First-principles data

According to PBEsol, a neutral Mg vacancy (next to 2 Se and 2 Te) in Mg3SeTe2 (I-4m2) (30-atom cell, from the pure elements) has an energy of formation of 4.09 eV.

At the LDA level, a neutral native S interstitial (S_i) in Sn2S3Se (P-1) (supercell size: 24 atoms, reference: pure elements) shows an energy of formation of 1.26 eV.

According to MACE-MPA-0 (machine-learned potential), a neutral native Ge interstitial (Ge_i) in SnSiGe2 (R3m) (supercell size: 28 atoms, reference: pure elements) has an energy of formation of 2.15 eV.

According to PET-OMat-S (machine-learned potential), a neutral Te-on-Cd antisite defect (Te_Cd) (site 2 of 3) in HgCd3MgTe5 (Imm2) (supercell size: 30 atoms, reference: pure elements) has an energy of formation of 1.99 eV.

At the LDA level, the neutral O interstitial (O_i) in antiperovskite AlTi3C (supercell size: 40 atoms, reference: pure elements) (remark: doubtful: it includes the strain energy of another functional's geometry) shows an energy of formation of -4.94 eV.

According to MACE-MPA-0 (machine-learned potential), a neutral Cd-on-Te antisite defect (Cd_Te) (next to 1 Cd and 3 Zn) in Zn2CdTe3 (P3m1) (supercell size: 24 atoms, reference: pure elements) has an energy of formation of 2.42 eV.

According to PBEsol, a neutral Sc-on-Nb antisite in wolframite-type ScNbO4 (P2/c) (24-atom cell, from the pure elements) has an energy of formation of 3.52 eV.

According to PBEsol, a neutral vacancy on the Al sublattice (V_Al) (site 3 of 7) in Al7AsSb6 (R3m) (supercell size: 42 atoms, reference: pure elements) (remark: doubtful: it relaxed to a cell whose proportions differ from the given one's by over 8%) has an energy of formation of 2.66 eV.